Simulation summary

Task: estimate the LAK on r2SCAN geometries result for an O vacancy holding one H (charge 0; as H on metal; the missing O was bonded to 2 In, 1 Ga and 1 Zn; nearest metals Zn at 1.9 Å, In at 1.9 Å, Zn at 2.7 Å, In at 2.7 Å and In at 3.5 Å) in amorphous In-Ga-Zn-O (In:Ga:Zn = 4:1:1) (remark: not checked against measurements; a learned potential made the glass; it may ionize in a larger cell; this form is never the stable one in HSE06).
Answer: standard deviation of the full EPR spectrum due to In, Ga and H hyperfine splittings 153.9 mT, second-moment width √M<sub>2</sub> of the full In, Ga and H ESR hyperfine envelope omitting the nucleus with the largest share of M<sub>2</sub> 11.9 mT and unpaired-spin participation ratio relative to the cell size (about 170 atoms) 0.056